Computed values

Q: What does r2SCAN give for CaFeLaNiO6 (Pc)?
A: The formation energy is -2.39 eV per atom.